## GaCl2F (Ama2, No. 40)
TASK results
calculated Eg,dir^TASK − Eg,fund^TASK: 0.20 eV

## Ba3BiO5 (barium bismuth oxide) (C2, No. 5)
TASK results
calculated Eg,dir^TASK − Eg,fund^TASK: 0.80 eV

## CaTiTeO6 (P21/c)
TASK results
calculated Eg,dir^TASK − Eg,fund^TASK: 0.00 eV

## GaAl4N5 (P21)
TASK results
calculated Eg,dir^TASK − Eg,fund^TASK: 0.00 eV